Q: What does r2SCAN shifted to the HSE06 gap give for Li1 Na2 O4 Rh1 (P2/m)?
A: The refractive index at long wavelengths is 2.41, the electronic permittivity is 5.83, the refractive index at 589 nm is 2.85, the birefringence at long wavelengths is 0.724, the birefringence at 589 nm is 1.247 and the onset of direct absorption at 1 per μm is 2.32 eV.

Task: estimate the r2SCAN+rVV10 shifted to the HSE06 gap result for La2Cl3 (lanthanum sesquichloride) (C2/m).
Answer: refractive index at long wavelengths 2.89, electronic permittivity 8.38, refractive index at 589 nm 2.31, birefringence at long wavelengths 0.199, birefringence at 589 nm 0.482 and onset of direct absorption at 1 per μm 0.93 eV